Computed values

Crystal, Symmetry, System, Theory, Remark, Result
the gas-phase dissociation BF3(SMe2) → BF2(SMe2) + F, -, -, CCSD(T)//ωB97X-D3(BJ), not checked against measurements, bond dissociation energy at 0 K 7.22 eV
Y2B3C2, Cmmm, r2SCAN-optimized geometry with lattice parameters a < c < b, DFT (PBEsol), -, "product ρλ of resistivity and mean free path (constant mean free path, along a) 14.7 ×10⁻¹⁶ Ω m²; product ρλ of resistivity and mean free path (constant mean free path, along b) 9.83 ×10⁻¹⁶ Ω m²; product ρλ of resistivity and mean free path (constant mean free path, along c) 16.8 ×10⁻¹⁶ Ω m²; product ρλ of resistivity and mean free path (constant mean free path, from the conductivity's mean over directions) 13.1 ×10⁻¹⁶ Ω m²"
"amorphous mixed oxide of indium, gallium and zinc in the atomic proportions 3:1:1", -, "O atom (bonded to 3 In; 3.52 Å from the defect) at an O vacancy (charge 0; the missing O was bonded to 3 In and 1 Ga; nearest metals In at 2.1 Å, In at 2.1 Å, Ga at 2.2 Å, In at 2.4 Å and In at 2.6 Å)", HSE06 on r2SCAN geometries, such values missed their lab check; a learned potential made the glass; it may ionize in a larger cell, quadrupole coupling C_Q of ¹⁷O 5.27 MHz
a-Al2O3 on a-InGaZn4O7, -, O atom (bonded to 2 Al at 1.78 to 1.81 Å and 1 Zn at 2.20 Å; 4.1 Å from the defect's centre; 0.6 Å into the amorphous Al2O3 from the interface) at an O vacancy with 2 N in place of 2 O beside it (charge +3; spin moment 1 μB; 1.3 Å into the amorphous Al2O3 from the interface) in a stack, HSE06 ΔSCF, atoms' shifts narrowly missed their lab check; one small model of the interface; the mean of any spin-split line; includes a wider rearrangement of the stack; atoms move off their sites; includes this model's interface dipole, core-level O 1s binding-energy shift (relative to the mean line inside the amorphous InGaZn4O7 without the defect) 0.97 eV
the gas-phase ion-pair formation e⁻ + Me2CO → CH3C(O)CH2⁺ (rearranged) + H⁻ + e⁻, -, parent molecule: acetone, r2SCAN-D4//ωB97X-D3(BJ), not checked against measurements, thermochemical threshold energy at 0 K 10.15 eV
OH-terminated α-cristobalite SiO2(101) bearing 4.9 single Si–OH groups per square nanometer, -, "O atom (bonded to O and Si of the surface) of reacted atomic O (turned into HO2 (with OH from the slab, on Si)), coverage = 0.61/nm2", HSE06 ΔSCF on r2SCAN+rVV10 geometries, "not checked against measurements; other products may be lower; less sure, as electrons probably drifted into a level that the hole pulls down", core-level O 1s binding-energy shift (relative to O bonded to 2 H in gaseous H2O) -0.59 eV
elementary step SiClI3* → SiI3* + Cl* on the Si-terminated (011) surface of MnP-type RhSi (axes b < a < c), -, -, harmonic transition-state theory on RPBE//rev-vdW-DF2, "the path may rise further; only an estimate, as no saddle converged; a reactant or product has no intact minimum", log10 of the reaction probability per collision from the gas (300 °C) -9.0
HfZrO4, Pc, "Mg on Hf's site, polar orthorhombic phase, Hf and Zr in alternate (001) planes, charge -1, spin 1/2, about C1 symmetry, nucleus: O with 1 Mg at 2.11 Å, 1 Hf at 2.26 Å and 1 Zr at 2.28 Å, with the most spin", HSE06 hybrid DFT, -, isotropic ¹⁷O hyperfine coupling a -46.9 MHz; axial ¹⁷O hyperfine coupling b (A∥ = a + 2b) -126 MHz; quadrupole coupling eQVzz/h of ¹⁷O -14.6 MHz; field-gradient asymmetry η 0.05; net spin on the atom (in its Voronoi cell) 0.854 electrons; net s spin on the atom (in its PAW sphere) 0.012 electrons